Computed values

| Formula | Space group | Case | Functional | Result |
|---|---|---|---|---|
| TiC | R-3m, No. 166 | neutral C self-interstitial, +3% biaxial strain in the (111) plane, 32-atom supercell | PBEsol | DOS within ~0.4 eV of EF 0.199 states/eV per atom |
| In3Se2S | Cm, No. 8 | 2D sheet, thickness of 2 layers | PBE+D3(BJ) | energy of cleavage 0.32 J/m² |